Boltzmann equation in r2SCAN gives Cu2CdSiSeS3 [Cm] (temperature: 300) a mean lattice thermal conductivity at 300 K by the Boltzmann equation in r2SCAN of 3.91 W/(m K), a lattice thermal conductivity in its worst direction at 300 K by the Boltzmann equation in r2SCAN of 2.95 W/(m K), a ratio of the best direction's lattice thermal conductivity to the worst's at 300 K by the Boltzmann equation in r2SCAN of 1.52 and a mean width of the phonons, as a share of their frequency, in r2SCAN at 300 K of 3.2 %. Boltzmann equation in r2SCAN gives orthorhombic YInS3 [Pnma, no. 62] (temperature: 300) a mean lattice thermal conductivity at 300 K by the Boltzmann equation in r2SCAN of 1.63 W/(m K), a lattice thermal conductivity in r2SCAN at 300 K in the worst direction of 1.09 W/(m K), a ratio of the lattice thermal conductivity in r2SCAN at 300 K in the best direction to that in the worst of 2.45, a mean width of the phonons, as a share of their frequency, in r2SCAN at 300 K of 3.8 % and a share of the lattice thermal conductivity that is tunnelling between modes at 300 K by the Boltzmann equation in r2SCAN of 20.32 %. Boltzmann equation in r2SCAN+rVV10 gives HgZn3Te4 [I-42m] (temperature: 300) a mean lattice thermal conductivity at 300 K by the Boltzmann equation in r2SCAN of 2.83 W/(m K), a lattice thermal conductivity in its worst direction at 300 K by the Boltzmann equation in r2SCAN of 2.54 W/(m K), a ratio of the best direction's lattice thermal conductivity to the worst's at 300 K by the Boltzmann equation in r2SCAN of 1.17, a mean width of the phonons, as a share of their frequency, at 300 K by the Boltzmann equation in r2SCAN of 1.77 % and a share of the lattice thermal conductivity that is tunnelling between modes at 300 K by the Boltzmann equation in r2SCAN of 2.99 %. Boltzmann equation in r2SCAN predicts that tetragonal Zn2SiS4 [I-4, no. 82] (temperature: 300) has a mean lattice thermal conductivity at 300 K by the Boltzmann equation in r2SCAN of 10.84 W/(m K), a lattice thermal conductivity in r2SCAN at 300 K in the worst direction of 10.28 W/(m K), a ratio of the lattice thermal conductivity in r2SCAN at 300 K in the best direction to that in the worst of 1.08, a mean width of the phonons, as a share of their frequency, in r2SCAN at 300 K of 1.1 % and a share of the lattice thermal conductivity that is tunnelling between modes at 300 K by the Boltzmann equation in r2SCAN of 0.72 %. Boltzmann equation in r2SCAN predicts that gamma-Zn3(PO4)2 (temperature: 300) has a mean lattice thermal conductivity at 300 K by the Boltzmann equation in r2SCAN of 1.38 W/(m K), a lattice thermal conductivity in r2SCAN at 300 K in the worst direction of 0.99 W/(m K), a ratio of the best direction's lattice thermal conductivity to the worst's at 300 K by the Boltzmann equation in r2SCAN of 1.75, a mean width of the phonons, as a share of their frequency, at 300 K by the Boltzmann equation in r2SCAN of 5.12 % and a share of the lattice thermal conductivity that is tunnelling between modes at 300 K by the Boltzmann equation in r2SCAN of 31.58 %. Boltzmann equation in r2SCAN gives rhombohedral Rh2O3 [R-3c, no. 167] (temperature: 300, grain: 20) a mean lattice thermal conductivity at 300 K by the Boltzmann equation in r2SCAN of 66.11 W/(m K), a lattice thermal conductivity in its worst direction at 300 K by the Boltzmann equation in r2SCAN of 65.62 W/(m K), a ratio of the best direction's lattice thermal conductivity to the worst's at 300 K by the Boltzmann equation in r2SCAN of 1.02, a mean width of the phonons, as a share of their frequency, at 300 K by the Boltzmann equation in r2SCAN of 0.40 %, a share of the lattice thermal conductivity that is tunnelling between modes at 300 K by the Boltzmann equation in r2SCAN of 0.00 % and a mean lattice thermal conductivity in r2SCAN at 300 K in grains of 20 nm of 10.92 W/(m K). Boltzmann equation in r2SCAN predicts that orthorhombic HgZn2Te3 [Imm2, no. 44] (temperature: 300) has a mean lattice thermal conductivity at 300 K by the Boltzmann equation in r2SCAN of 2.19 W/(m K), a lattice thermal conductivity in its worst direction at 300 K by the Boltzmann equation in r2SCAN of 1.92 W/(m K), a ratio of the best direction's lattice thermal conductivity to the worst's at 300 K by the Boltzmann equation in r2SCAN of 1.38 and a mean width of the phonons, as a share of their frequency, in r2SCAN at 300 K of 2.3 %. Boltzmann equation in r2SCAN predicts that Si (temperature: 300) has a mean lattice thermal conductivity at 300 K by the Boltzmann equation in r2SCAN of 162.91 W/(m K), a lattice thermal conductivity in its worst direction at 300 K by the Boltzmann equation in r2SCAN of 162.91 W/(m K), a ratio of the best direction's lattice thermal conductivity to the worst's at 300 K by the Boltzmann equation in r2SCAN of 1.00, a mean width of the phonons, as a share of their frequency, at 300 K by the Boltzmann equation in r2SCAN of 0.28 % and a share of the lattice thermal conductivity that is tunnelling between modes at 300 K by the Boltzmann equation in r2SCAN of 0.52 %. As measured, it has a thermal conductivity of 1.5 W/(cm K), or 150 W/(m K) (diamond). Boltzmann equation in r2SCAN predicts that orthorhombic MgCdSeS [Pna2_1, no. 33] (temperature: 300) has a mean lattice thermal conductivity at 300 K by the Boltzmann equation in r2SCAN of 5.24 W/(m K), a lattice thermal conductivity in its worst direction at 300 K by the Boltzmann equation in r2SCAN of 5.04 W/(m K), a ratio of the best direction's lattice thermal conductivity to the worst's at 300 K by the Boltzmann equation in r2SCAN of 1.11, a mean width of the phonons, as a share of their frequency, at 300 K by the Boltzmann equation in r2SCAN of 1.32 % and a share of the lattice thermal conductivity that is tunnelling between modes at 300 K by the Boltzmann equation in r2SCAN of 1.77 %. Boltzmann equation in r2SCAN gives rhombohedral LaSnO [R-3m, no. 166] (temperature: 300) a mean lattice thermal conductivity at 300 K by the Boltzmann equation in r2SCAN of 3.57 W/(m K), a lattice thermal conductivity in its worst direction at 300 K by the Boltzmann equation in r2SCAN of 3.42 W/(m K), a ratio of the best direction's lattice thermal conductivity to the worst's at 300 K by the Boltzmann equation in r2SCAN of 1.13, a mean width of the phonons, as a share of their frequency, in r2SCAN at 300 K of 4.1 % and a share of the lattice thermal conductivity that is tunnelling between modes in r2SCAN at 300 K of 4.18 %. Boltzmann equation in r2SCAN predicts that orthorhombic ordered Mg0.75Cd0.25S [Pmn2_1, no. 31] (temperature: 300) has a mean lattice thermal conductivity at 300 K by the Boltzmann equation in r2SCAN of 8.91 W/(m K), a lattice thermal conductivity in its worst direction at 300 K by the Boltzmann equation in r2SCAN of 7.94 W/(m K), a ratio of the best direction's lattice thermal conductivity to the worst's at 300 K by the Boltzmann equation in r2SCAN of 1.19, a mean width of the phonons, as a share of their frequency, at 300 K by the Boltzmann equation in r2SCAN of 1.02 % and a share of the lattice thermal conductivity that is tunnelling between modes at 300 K by the Boltzmann equation in r2SCAN of 2.15 %. Boltzmann equation in r2SCAN predicts that triclinic Cu2ZnSiSeS3 [P1, no. 1] (temperature: 300) has a mean lattice thermal conductivity at 300 K by the Boltzmann equation in r2SCAN of 5.36 W/(m K), a lattice thermal conductivity in r2SCAN at 300 K in the worst direction of 5.15 W/(m K), a ratio of the lattice thermal conductivity in r2SCAN at 300 K in the best direction to that in the worst of 1.08, a mean width of the phonons, as a share of their frequency, in r2SCAN at 300 K of 3.0 % and a share of the lattice thermal conductivity that is tunnelling between modes at 300 K by the Boltzmann equation in r2SCAN of 2.07 %. Boltzmann equation in r2SCAN predicts that CuGeAsTe [Pca21] (temperature: 300) (remark: without scattering by electrons) has a mean lattice thermal conductivity at 300 K by the Boltzmann equation in r2SCAN of 7.14 W/(m K), a lattice thermal conductivity in r2SCAN at 300 K in the worst direction of 6.90 W/(m K) and a ratio of the best direction's lattice thermal conductivity to the worst's at 300 K by the Boltzmann equation in r2SCAN of 1.07. Boltzmann equation in r2SCAN+rVV10 gives tetragonal ZnBeTe2 [I-42d, no. 122] (temperature: 300) a mean lattice thermal conductivity at 300 K by the Boltzmann equation in r2SCAN of 16.73 W/(m K), a lattice thermal conductivity in its worst direction at 300 K by the Boltzmann equation in r2SCAN of 15.85 W/(m K), a ratio of the best direction's lattice thermal conductivity to the worst's at 300 K by the Boltzmann equation in r2SCAN of 1.08, a mean width of the phonons, as a share of their frequency, at 300 K by the Boltzmann equation in r2SCAN of 0.51 % and a share of the lattice thermal conductivity that is tunnelling between modes at 300 K by the Boltzmann equation in r2SCAN of 0.86 %. Boltzmann equation in r2SCAN+rVV10 gives trigonal Bi2In2Se5 [P3m1, no. 156] (temperature: 300, grain: 20) a mean lattice thermal conductivity at 300 K by the Boltzmann equation in r2SCAN of 3.16 W/(m K), a lattice thermal conductivity in its worst direction at 300 K by the Boltzmann equation in r2SCAN of 0.53 W/(m K), a ratio of the best direction's lattice thermal conductivity to the worst's at 300 K by the Boltzmann equation in r2SCAN of 8.52, a mean width of the phonons, as a share of their frequency, at 300 K by the Boltzmann equation in r2SCAN of 2.24 %, a share of the lattice thermal conductivity that is tunnelling between modes at 300 K by the Boltzmann equation in r2SCAN of 3.21 % and a mean lattice thermal conductivity in r2SCAN with dispersion forces at 300 K in grains of 20 nm of 1.249 W/(m K). Boltzmann equation in r2SCAN+rVV10 gives orthorhombic AgZnGaTe3 [C222_1, no. 20] (temperature: 300) a mean lattice thermal conductivity at 300 K by the Boltzmann equation in r2SCAN of 2.65 W/(m K), a lattice thermal conductivity in its worst direction at 300 K by the Boltzmann equation in r2SCAN of 2.11 W/(m K), a ratio of the best direction's lattice thermal conductivity to the worst's at 300 K by the Boltzmann equation in r2SCAN of 1.40, a mean width of the phonons, as a share of their frequency, at 300 K by the Boltzmann equation in r2SCAN of 2.19 % and a share of the lattice thermal conductivity that is tunnelling between modes at 300 K by the Boltzmann equation in r2SCAN of 4.36 %. Boltzmann equation in r2SCAN gives hexagonal W5N6 [P6_3/mcm, no. 193] (temperature: 300, grain: 20) (remark: without scattering by electrons; metallic, and in good metals electrons carry most of the heat; the lattice part leaves out scattering by electrons, so may be too high) a mean lattice thermal conductivity at 300 K by the Boltzmann equation in r2SCAN of 14.05 W/(m K), a lattice thermal conductivity in its worst direction at 300 K by the Boltzmann equation in r2SCAN of 7.35 W/(m K), a ratio of the best direction's lattice thermal conductivity to the worst's at 300 K by the Boltzmann equation in r2SCAN of 2.37 and a mean lattice thermal conductivity in r2SCAN at 300 K in grains of 20 nm of 6.15 W/(m K). Boltzmann equation in r2SCAN predicts that HfSnO4 [P2/c] (temperature: 300, grain: 20) has a mean lattice thermal conductivity at 300 K by the Boltzmann equation in r2SCAN of 15.87 W/(m K), a lattice thermal conductivity in its worst direction at 300 K by the Boltzmann equation in r2SCAN of 12.50 W/(m K), a ratio of the best direction's lattice thermal conductivity to the worst's at 300 K by the Boltzmann equation in r2SCAN of 1.50, a mean width of the phonons, as a share of their frequency, at 300 K by the Boltzmann equation in r2SCAN of 1.10 %, a share of the lattice thermal conductivity that is tunnelling between modes at 300 K by the Boltzmann equation in r2SCAN of 2.00 % and a mean lattice thermal conductivity in r2SCAN at 300 K in grains of 20 nm of 5.25 W/(m K). Boltzmann equation in r2SCAN gives orthorhombic ZnAlON [Pna2_1, no. 33] (temperature: 300) a mean lattice thermal conductivity at 300 K by the Boltzmann equation in r2SCAN of 17.06 W/(m K), a lattice thermal conductivity in r2SCAN at 300 K in the worst direction of 15.2 W/(m K), a ratio of the best direction's lattice thermal conductivity to the worst's at 300 K by the Boltzmann equation in r2SCAN of 1.32, a mean width of the phonons, as a share of their frequency, at 300 K by the Boltzmann equation in r2SCAN of 1.32 % and a share of the lattice thermal conductivity that is tunnelling between modes at 300 K by the Boltzmann equation in r2SCAN of 1.44 %. Boltzmann equation in r2SCAN predicts that Zr3SnO8 [P1] (temperature: 300, grain: 20) has a mean lattice thermal conductivity at 300 K by the Boltzmann equation in r2SCAN of 6.55 W/(m K), a lattice thermal conductivity in its worst direction at 300 K by the Boltzmann equation in r2SCAN of 5.99 W/(m K), a ratio of the best direction's lattice thermal conductivity to the worst's at 300 K by the Boltzmann equation in r2SCAN of 1.20, a mean width of the phonons, as a share of their frequency, at 300 K by the Boltzmann equation in r2SCAN of 1.81 %, a share of the lattice thermal conductivity that is tunnelling between modes at 300 K by the Boltzmann equation in r2SCAN of 6.33 % and a mean lattice thermal conductivity in r2SCAN at 300 K in grains of 20 nm of 3.11 W/(m K). Boltzmann equation in r2SCAN predicts that monoclinic ZnGeAsP [Cc, no. 9] (temperature: 300) has a mean lattice thermal conductivity at 300 K by the Boltzmann equation in r2SCAN of 21.91 W/(m K), a lattice thermal conductivity in its worst direction at 300 K by the Boltzmann equation in r2SCAN of 20.92 W/(m K), a ratio of the best direction's lattice thermal conductivity to the worst's at 300 K by the Boltzmann equation in r2SCAN of 1.14, a mean width of the phonons, as a share of their frequency, at 300 K by the Boltzmann equation in r2SCAN of 0.71 % and a share of the lattice thermal conductivity that is tunnelling between modes at 300 K by the Boltzmann equation in r2SCAN of 0.37 %. Boltzmann equation in r2SCAN gives rhombohedral ScAlCO [R-3m, no. 166] (temperature: 300) a mean lattice thermal conductivity at 300 K by the Boltzmann equation in r2SCAN of 17.28 W/(m K), a lattice thermal conductivity in its worst direction at 300 K by the Boltzmann equation in r2SCAN of 17.07 W/(m K), a ratio of the best direction's lattice thermal conductivity to the worst's at 300 K by the Boltzmann equation in r2SCAN of 1.02, a mean width of the phonons, as a share of their frequency, at 300 K by the Boltzmann equation in r2SCAN of 1.85 % and a share of the lattice thermal conductivity that is tunnelling between modes at 300 K by the Boltzmann equation in r2SCAN of 1.79 %. Boltzmann equation in r2SCAN+rVV10 predicts that tetragonal Zn3BeTe4 [I-42m, no. 121] (temperature: 300) has a mean lattice thermal conductivity at 300 K by the Boltzmann equation in r2SCAN of 15.83 W/(m K), a lattice thermal conductivity in its worst direction at 300 K by the Boltzmann equation in r2SCAN of 15.19 W/(m K), a ratio of the best direction's lattice thermal conductivity to the worst's at 300 K by the Boltzmann equation in r2SCAN of 1.06, a mean width of the phonons, as a share of their frequency, at 300 K by the Boltzmann equation in r2SCAN of 0.68 % and a share of the lattice thermal conductivity that is tunnelling between modes at 300 K by the Boltzmann equation in r2SCAN of 0.56 %. Boltzmann equation in r2SCAN+rVV10 predicts that triclinic ScGe3Te6 [P-1, no. 2] (temperature: 300) has a mean lattice thermal conductivity at 300 K by the Boltzmann equation in r2SCAN of 1.02 W/(m K), a lattice thermal conductivity in its worst direction at 300 K by the Boltzmann equation in r2SCAN of 0.52 W/(m K), a ratio of the best direction's lattice thermal conductivity to the worst's at 300 K by the Boltzmann equation in r2SCAN of 2.61, a mean width of the phonons, as a share of their frequency, at 300 K by the Boltzmann equation in r2SCAN of 1.70 % and a share of the lattice thermal conductivity that is tunnelling between modes at 300 K by the Boltzmann equation in r2SCAN of 9.00 %. Boltzmann equation in r2SCAN+rVV10 gives Cd2ZnTe3 [Imm2] (temperature: 300) a mean lattice thermal conductivity at 300 K by the Boltzmann equation in r2SCAN of 4.46 W/(m K), a lattice thermal conductivity in r2SCAN with dispersion forces at 300 K in the worst direction of 4.08 W/(m K), a ratio of the lattice thermal conductivity in r2SCAN with dispersion forces at 300 K in the best direction to that in the worst of 1.17, a mean width of the phonons, as a share of their frequency, in r2SCAN with dispersion forces at 300 K of 1.9 % and a share of the lattice thermal conductivity that is tunnelling between modes at 300 K by the Boltzmann equation in r2SCAN of 1.69 %. Boltzmann equation in r2SCAN predicts that wurtz-stannite Ag2CdGeS4 (temperature: 300) has a mean lattice thermal conductivity at 300 K by the Boltzmann equation in r2SCAN of 0.76 W/(m K), a lattice thermal conductivity in its worst direction at 300 K by the Boltzmann equation in r2SCAN of 0.62 W/(m K), a ratio of the best direction's lattice thermal conductivity to the worst's at 300 K by the Boltzmann equation in r2SCAN of 1.44, a mean width of the phonons, as a share of their frequency, at 300 K by the Boltzmann equation in r2SCAN of 4.49 % and a share of the lattice thermal conductivity that is tunnelling between modes at 300 K by the Boltzmann equation in r2SCAN of 16.93 %. Boltzmann equation in r2SCAN predicts that Ca3FeRhO6 [R-3c] (temperature: 300) (remark: without scattering by spins) has a mean lattice thermal conductivity at 300 K by the Boltzmann equation in r2SCAN of 4.01 W/(m K), a lattice thermal conductivity in its worst direction at 300 K by the Boltzmann equation in r2SCAN of 3.25 W/(m K) and a ratio of the best direction's lattice thermal conductivity to the worst's at 300 K by the Boltzmann equation in r2SCAN of 1.70. Boltzmann equation in r2SCAN+rVV10 gives ScInTe3 [R3m] (temperature: 300) a mean lattice thermal conductivity at 300 K by the Boltzmann equation in r2SCAN of 4.16 W/(m K), a lattice thermal conductivity in its worst direction at 300 K by the Boltzmann equation in r2SCAN of 1.30 W/(m K), a ratio of the best direction's lattice thermal conductivity to the worst's at 300 K by the Boltzmann equation in r2SCAN of 4.31 and a mean width of the phonons, as a share of their frequency, in r2SCAN with dispersion forces at 300 K of 1.3 %. Boltzmann equation in r2SCAN predicts that tetragonal Ag2BeSiTe4 [I-42m, no. 121] (temperature: 300) has a mean lattice thermal conductivity at 300 K by the Boltzmann equation in r2SCAN of 1.92 W/(m K), a lattice thermal conductivity in its worst direction at 300 K by the Boltzmann equation in r2SCAN of 1.43 W/(m K), a ratio of the best direction's lattice thermal conductivity to the worst's at 300 K by the Boltzmann equation in r2SCAN of 1.52, a mean width of the phonons, as a share of their frequency, at 300 K by the Boltzmann equation in r2SCAN of 3.21 % and a share of the lattice thermal conductivity that is tunnelling between modes at 300 K by the Boltzmann equation in r2SCAN of 5.75 %. Boltzmann equation in r2SCAN gives orthorhombic AlSiCN [Pmn2_1, no. 31] (temperature: 300) a mean lattice thermal conductivity at 300 K by the Boltzmann equation in r2SCAN of 255.34 W/(m K), a lattice thermal conductivity in its worst direction at 300 K by the Boltzmann equation in r2SCAN of 234.43 W/(m K), a ratio of the best direction's lattice thermal conductivity to the worst's at 300 K by the Boltzmann equation in r2SCAN of 1.25, a mean width of the phonons, as a share of their frequency, at 300 K by the Boltzmann equation in r2SCAN of 0.18 % and a share of the lattice thermal conductivity that is tunnelling between modes at 300 K by the Boltzmann equation in r2SCAN of 0.04 %. Boltzmann equation in r2SCAN+rVV10 predicts that orthorhombic BaMgTe2 [Pnma, no. 62] (temperature: 300) has a mean lattice thermal conductivity at 300 K by the Boltzmann equation in r2SCAN of 1.41 W/(m K), a lattice thermal conductivity in r2SCAN with dispersion forces at 300 K in the worst direction of 1.12 W/(m K), a ratio of the lattice thermal conductivity in r2SCAN with dispersion forces at 300 K in the best direction to that in the worst of 1.69, a mean width of the phonons, as a share of their frequency, in r2SCAN with dispersion forces at 300 K of 1.9 % and a share of the lattice thermal conductivity that is tunnelling between modes at 300 K by the Boltzmann equation in r2SCAN of 8.00 %. Boltzmann equation in r2SCAN gives tetragonal NaBa2ReO6 [I4/m, no. 87] (temperature: 300) a mean lattice thermal conductivity at 300 K by the Boltzmann equation in r2SCAN of 1.28 W/(m K), a lattice thermal conductivity in its worst direction at 300 K by the Boltzmann equation in r2SCAN of 1.20 W/(m K), a ratio of the best direction's lattice thermal conductivity to the worst's at 300 K by the Boltzmann equation in r2SCAN of 1.10, a mean width of the phonons, as a share of their frequency, in r2SCAN at 300 K of 6.3 % and a share of the lattice thermal conductivity that is tunnelling between modes in r2SCAN at 300 K of 24.4 %.